Computed values

Within r²SCAN+rVV10 with PBEsol's Born charges and ε∞, perovskite SrTiO3 ((001) film clamped to the lattice of SrRuO3, space group Cc, pseudocubic axes a ≤ b, single domain at 0 K and fixed strain) (remark: this method missed its lab check; a very soft mode makes the permittivity uncertain normal to the film; functionals disagree over twofold along one direction; functionals disagree on how polar it is; the cell is polar, so this may be a frozen ferroelectric's response; its symmetry isn't settled; omits the quantum motion that keeps real SrTiO3 non-polar) is found to have a lowest eigenvalue of ε(0) of 167, a lower bound on the middle principal static permittivity of 280 and a maximum static dielectric eigenvalue ε_max of 740. perovskite SrHfO3 ((001) film at -1% biaxial strain, space group P21/m, pseudocubic axes a ≤ b, single domain at 0 K and fixed strain) was studied in DFT-LDA (remark: not checked against measurements), where its lowest eigenvalue of ε(0) equals 23.4, its principal static dielectric constant ε2 (ε1 ≤ ε2 ≤ ε3) equals 26.6 and its maximum static dielectric eigenvalue ε_max equals 29.7. anatase-type TiO2 with Ti-site co-doping by 1 Ca and 2 Ta per 16 formula units (space group P1, lowest-energy configuration sampled, fully relaxed at zero pressure, a ≤ b in the parent anatase frame, single domain, strain held fixed, 0 K) was studied in GGA-PBEsol (remark: the same calculation in r2SCAN+rVV10 missed its lab check; the cell is polar, so this may be a frozen ferroelectric's response), where its lowest eigenvalue of ε(0) equals 26.0, its principal static dielectric constant ε2 (ε1 ≤ ε2 ≤ ε3) equals 57.7 and its maximum static dielectric eigenvalue ε_max equals 65.8. a rutile TiO2/HfO2 (001) superlattice (7 and 1 cation planes in turn, stress-free, space group Pmna, the ideal rutile cell's axes a ≤ b, single domain at 0 K and fixed strain) was studied in GGA-PBEsol (remark: the same calculation in r2SCAN+rVV10 missed its lab check; undoped rutile TiO2 comes out much too soft), where its lowest eigenvalue of ε(0) equals 155, its principal static dielectric constant ε2 (ε1 ≤ ε2 ≤ ε3) equals 173 and its maximum static dielectric eigenvalue ε_max equals 338.